With PBEsol + transition-state theory with r2SCAN vibrations, we obtain for Si on Ta's site paired with one Ta vacancy in Ta2Si (I4/mcm) (remark: the same calculation in r2SCAN missed its lab check on diffusion in compounds; a lower path may exist) a log10 of the defect diffusion coefficient along the c axis in cm²/s at 300 °C of -30.1. With r2SCAN + transition-state theory with r2SCAN vibrations, we obtain for V_TiV_Si in TiSi<sub>2</sub> (titanium disilicide) (No. 63) (remark: this method missed its lab check on diffusion in compounds; a lower path may exist) a lg D of the migrating defect in the [010] direction (b axis), D in cm² s⁻¹, 300 °C of -27.4. With RPBE + transition-state theory with r2SCAN vibrations, we obtain for a surface Pd vacancy on Pd/Si-terminated Pd<sub>2</sub>Si(11-21) (Fe<sub>2</sub>P structure) (top atoms shifted to the lowest form found in the cut's own cell) (remark: the same calculation in r2SCAN missed its lab check on pure metals' adatoms; the vibrations may not be converged with the k-points; the crystal distorts easily, so it may depend on the cell; may be far off, as the crystal is nearly unstable; the path runs obliquely to this direction) a log10 of the in-plane defect diffusivity perpendicular to [11-2] in cm²/s at 300 °C of -10.5, a decimal logarithm of the thickness-weighted surface mass diffusivity δD in cm³/s at 100 °C, across [11-2], in the stoichiometric crystal of -30.2, a decimal logarithm of the thickness-weighted surface mass diffusivity δD in cm³/s at 300 °C, across [11-2], in the stoichiometric crystal of -23.2 and a decimal logarithm of the thickness-weighted surface mass diffusivity δD in cm³/s at 400 °C, across [11-2], in the stoichiometric crystal of -21.3. With PBEsol + transition-state theory with r2SCAN vibrations, we obtain for the Al adatom on Al/Nb-terminated D022 Al3Nb(112) (ideal cut) (remark: the same calculation in r2SCAN missed its lab check on pure metals' adatoms; uses lower magnetic states in which it wasn't relaxed) a log10 of the single-defect diffusivity in the [11-1] direction in cm² s⁻¹ at 300 °C of -4.2, a log10 of the surface mass-transport diffusivity δD (cm³/s) at 100 °C along [11-1], stoichiometric crystal of -23.2, a log10 of the surface mass-transport diffusivity δD (cm³/s) at 300 °C along [11-1], stoichiometric crystal of -18.5 and a log10 of the surface mass-transport diffusivity δD (cm³/s) at 400 °C along [11-1], stoichiometric crystal of -17.2. With RPBE + transition-state theory with r2SCAN vibrations, we obtain for the Hf vacancy on the Hf/Si-terminated (001) surface of C49 HfSi<sub>2</sub> (ideal cut) (remark: the same calculation in r2SCAN missed its lab check on pure metals' adatoms; its lowest form is Si vacancy plus Si on Hf's site; a lower path may exist; this ideal face wouldn't be stable in equilibrium) a log10 of the single-defect diffusivity in the [100] direction in cm² s⁻¹ at 300 °C of -18.1, a log10 of the surface mass-transport diffusivity δD (cm³/s) at 100 °C along [100], stoichiometric crystal of -42.0, a log10 of the surface mass-transport diffusivity δD (cm³/s) at 300 °C along [100], stoichiometric crystal of -30.0 and a log10 of the surface mass-transport diffusivity δD (cm³/s) at 400 °C along [100], stoichiometric crystal of -26.7. With RPBE + transition-state theory with r2SCAN vibrations, we obtain for the Al vacancy on Al/Cu-terminated D513 Cu2Al3(11-20) (ideal cut) (remark: the same calculation in r2SCAN missed its lab check on pure metals' adatoms; this ideal face wouldn't be stable in equilibrium) a log10 of the in-plane defect diffusivity perpendicular to [001] in cm²/s at 300 °C of -7.7, a decimal logarithm of the thickness-weighted surface mass diffusivity δD in cm³/s at 100 °C, across [001], in the stoichiometric crystal of -28.4, a decimal logarithm of the thickness-weighted surface mass diffusivity δD in cm³/s at 300 °C, across [001], in the stoichiometric crystal of -21.7 and a decimal logarithm of the thickness-weighted surface mass diffusivity δD in cm³/s at 400 °C, across [001], in the stoichiometric crystal of -19.9. Calculations on the point defect V<sub>Al</sub> in Al<sub>8</sub>Mo<sub>3</sub> (No. 12) (cell with β = 101°) with PBEsol + transition-state theory with r2SCAN vibrations (remark: the same calculation in r2SCAN missed its lab check on diffusion in compounds) yield a log10 D<sub>d</sub> ∥ a (defect diffusivity in cm²/s, T = 300 °C) of -10.5. Calculations on the point defect Si<sub>i</sub> in NiSi (nickel monosilicide) (No. 62) with PBEsol + transition-state theory with r2SCAN vibrations (remark: the same calculation in r2SCAN missed its lab check on diffusion in compounds; its lowest form is Si on Ni's site plus Ni interstitial) yield a log10 of the defect diffusion coefficient along the c axis in cm²/s at 300 °C of -11.3. Calculations on Hf_ad on Al-terminated D0_22-Al<sub>3</sub>Hf(112) (top atoms shifted to the lowest form found in the cut's own cell) with r2SCAN + transition-state theory with r2SCAN vibrations (remark: this method missed its lab check on pure metals' adatoms; its lowest form is Hf on Al's site plus Al adatom; a lower path may exist; no saddle was resolved above the path's highest minimum; the saddle point is unconfirmed; uses lower magnetic states in which it wasn't relaxed) yield a log10 of the single-defect diffusivity in the [11-1] direction in cm² s⁻¹ at 300 °C of -17.7, a log10 of the surface mass-transport diffusivity δD (cm³/s) at 100 °C along [11-1], stoichiometric crystal of -55.3, a log10 of the surface mass-transport diffusivity δD (cm³/s) at 300 °C along [11-1], stoichiometric crystal of -39.2 and a log10 of the surface mass-transport diffusivity δD (cm³/s) at 400 °C along [11-1], stoichiometric crystal of -34.7. With RPBE + transition-state theory with r2SCAN vibrations, we obtain for the vacancy formed by removing one surface Si atom from Si-terminated I4/mmm Pt<sub>2</sub>Si(001) (ideal cut, lowest-energy termination) (remark: the same calculation in r2SCAN missed its lab check on pure metals' adatoms; this ideal face wouldn't be stable in equilibrium) a log10[D<sub>defect</sub> (cm²/s)] at T = 300 °C of -12.4. Calculations on the Cu vacancy on Al/Cu-terminated C2/m CuAl(20-1) (top atoms shifted to the lowest form found in the cut's own cell, cell with β = 125°) with RPBE + transition-state theory with r2SCAN vibrations (remark: the same calculation in r2SCAN missed its lab check on pure metals' adatoms; this form of the face wouldn't be stable in equilibrium) yield a log10 of the single-defect diffusivity in the [0-10] direction in cm² s⁻¹ at 300 °C of -7.5. Calculations on the Si surface vacancy on CsCl-structured RuSi(211) with mixed Ru–Si termination (ideal cut) with r2SCAN + transition-state theory with r2SCAN vibrations (remark: this method missed its lab check on pure metals' adatoms; this ideal face wouldn't be stable in equilibrium) yield a log10 of the single-defect diffusivity in the [01-1] direction in cm² s⁻¹ at 300 °C of -12.6, a log10 of the surface mass-transport diffusivity δD (cm³/s) at 100 °C along [01-1], stoichiometric crystal of -54.0, a log10 of the surface mass-transport diffusivity δD (cm³/s) at 300 °C along [01-1], stoichiometric crystal of -38.7 and a log10 of the surface mass-transport diffusivity δD (cm³/s) at 400 °C along [01-1], stoichiometric crystal of -34.5.